Simulation summary

BaCd₂P₂ (barium cadmium phosphide) (P-3m1, trigonal) by r2SCAN+rVV10 => E_f -0.76 eV atom⁻¹
ordered In₁.₅Ga₀.₅F₃ (Fmmm, orthorhombic) by HSE06 with spin–orbit coupling => a-axis electrical conductivity per relaxation time σ/τ of the undoped material at 900 K 0.00049 ×10¹⁸ per Ω m s, intrinsic b-axis conductivity per unit relaxation time (σb/τ) at T = 900 K 8.1e-05 ×10¹⁸ per Ω m s, c-axis electrical conductivity per relaxation time σ/τ of the undoped material at 900 K 4.6e-05 ×10¹⁸ per Ω m s